Simulation summary

At the LAK level, the (10-10) surface of Al6SbP2As3 in P31m (18.1 Å film) shows an ionization energy of 5.60 eV. According to LDA, an atomically thin sheet of β-MgCl2 (3 ML) has a conduction-band effective mass of 0.35 m₀. According to r2SCAN, a neutral Ge vacancy (V_Ge) in Si4C3Ge in #25 (32-atom simulation cell, with respect to the elemental phases) has a formation enthalpy of -0.17 eV. At the PBEsol level, PbCa2F6 in #164 shows a cell volume per atom of 14.6 Å^3/atom. According to HSE06@PBE, an atomically thin sheet of Ge2Sb2S5 in #164 (2 ML) has a calculated direct gap Eg,dir of 0.768 eV. At the vdW-DF-C09 level, Nb substituting for Ta in TaTi3Si4 in Pmmm (1 in 4) (remark: doubtful: it includes the strain energy of another functional's geometry) shows an energy of substitution of -0.24 eV. At the LDA level, a neutral native Al interstitial (Al_i) in CuAu-I Ga0.5Al0.5As (32-atom simulation cell, with respect to the elemental phases) shows a formation enthalpy of 2.36 eV. According to PBE, LiBC(11-20) surface in #194 (4.1 Å slab) has a calculated Eg of 0.26 eV. According to EAM (force field), NiAl(001) surface in #59 (5.1 Å slab) has a surface formation energy of 1.71 J/m2. According to PW91, a neutral Rh vacancy (V_Rh) in RhCuAl4 in #97 (24-atom simulation cell, with respect to the elemental phases) (remark: doubtful: it includes the strain energy of another functional's geometry) has a formation enthalpy of 2.69 eV. At the PBE level, AlBAs2(11-20) surface in #160 (7.4 Å slab) shows an ionization energy of 5.11 eV. At the r2SCAN+D3(BJ) level, an atomically thin sheet of 1T-SnSSe (3 ML) shows an average nearest-neighbor distance ⟨dNN⟩ of 2.627 Å, a thickness t measured between outermost atomic centres of 15.25 Å and a mean spacing of neighbouring layers of 6.104 Å. According to PBE, a neutral Cu vacancy in AlCu in P4/mmm (32-atom cell) has a DOS near EF (about ±0.4 eV) of 0.313 states/eV per atom. At the PET-OMat-S (machine-learned potential) level, PtNi4Al5 in #123 shows a formation enthalpy of -0.71 eV atom⁻¹. According to PET-OMAD-S (machine-learned potential), a neutral Zn antisite on the Cd site (Zn_Cd) in CdHgZnTe3 in #44 (30-atom simulation cell, with respect to the elemental phases) has a formation enthalpy of -0.02 eV. According to rVV10, a slab model of the (100) surface of InSb (ca. 12 Å thick, outermost antimony exchanged for phosphorus) has a work function of 4.92 eV.